At the r2SCAN level, hexagonal Ca3Au2In3 [P-62m, No. 189] shows an E_form of -0.68 eV per atom.
At the HSE06 level, HfSiO4 [I41/amd] shows a theoretical energy band gap of 7.24 eV. In the lab, HfSiO4 (amorphous) shows a band gap of 6.0 eV.
At the r2SCAN level, TiNbFe4 [F-43m] shows a R at λ = 450 nm of 54 %, a R at λ = 550 nm of 59 %, a R at λ = 633 nm of 61 % and a R at λ = 650 nm of 62 %.
At the r2SCAN level, tetragonal TmAu2 [I4/mmm, No. 139] shows a R at λ = 450 nm of 39 %, a R at λ = 550 nm of 60 %, a R at λ = 633 nm of 55 % and a R at λ = 650 nm of 54 %.
At the r²SCAN+U+rVV10 level, CsTlMoBr6 [P-31c] shows a magnetic moment on the thallium atom of -0.23 μB, a magnetic moment on the molybdenum atom of 2.23 μB and a magnetic moment on the bromine atom of -0.08 μB.
According to r²SCAN+U shifted to the HSE06 gap, monoclinic CrMoO4Cl [C2/m, No. 12] has an index of refraction at 11° to the b-axis for a wavelength of 589 nm of 2.08, a refractive index n at 23° from [100] (λ = 589 nm) of 2.09 and a refractive index (589 nm, 10° from c) of 2.12.
At the r2SCAN level, orthorhombic TiNb2Ir3 [Cmmm, No. 65] shows a plasma frequency of 5.29 eV, an RMS Fermi velocity of 4.55 ×10⁵ m/s, a ρλ of 9.37 ×10⁻¹⁶ Ω m², a lowest plasma frequency ωp of 4.14 eV, a Drude plasma energy (maximum over directions) of 5.80 eV and a ρλ product along the best axis of 7.67 ×10⁻¹⁶ Ω m².
According to r²SCAN+U, Ca3Ni3PdO8 [R-3m] has an average Ca Bader charge of 1.53 e, an average Ni Bader charge of 1.29 e, an average Pd Bader charge of 1.34 e and an average O Bader charge of -1.23 e.
According to r2SCAN, rhombohedral Li2BaCd2Ge2 [R-3m, No. 166] has an imaginary part of the interband dielectric function at 0.5 eV of 7.8, an imaginary part of the interband dielectric function at 0.75 eV of 11, an imaginary part of the interband dielectric function at 1 eV of 12, an imaginary part of the interband dielectric function at 1.25 eV of 12, an imaginary part of the interband dielectric function at 1.5 eV of 14 and an imaginary part of the interband dielectric function at 2 eV of 16.
According to r²SCAN+U, triclinic Bi2MnF12 [P1, No. 1] has a valence band edge splitting ΔEv between spin channels of 0.04 eV and an energy of the other spin channel's band edge above the conduction band minimum of 0.23 eV.
According to r2SCAN, trigonal Sc3TiSn2N2 [P3m1, No. 156] has an average volume per atom of 16.2 Å3/atom.
At the r2SCAN level, LaSc3Ag2 [P4/mmm] shows an E_form of -0.14 eV per atom.
According to r2SCAN, Eu(OH)3 [P63/m] has a hydrostatic pressure coefficient of the energy gap of 10.3 meV/GPa, a theoretical slope of Eg versus the natural logarithm of volume of -0.74 eV, a theoretical aV (lowest direct gap) of -0.90 eV, a volume scaling exponent of the magnetic moment of 0.07 and a bulk modulus under hydrostatic loading of 72.0 GPa.
At the r2SCAN level, Sc6PSe3S2 [C2/m] shows a compression modulus of 93 GPa.
At the r2SCAN level, rhombohedral MgIn [R-3m, No. 166] shows a wavelength of the dip in reflectivity of 620 nm and a reflectance at the dip of 62 %.
At the r²SCAN+rVV10 level, Rb2TlAlSb2 [Ibam] shows an Al–Sb nearest-neighbor distance of 2.75 Å, a Tl–Sb nearest-neighbor distance of 3.37 Å and a Rb–Tl nearest-neighbor distance of 3.63 Å.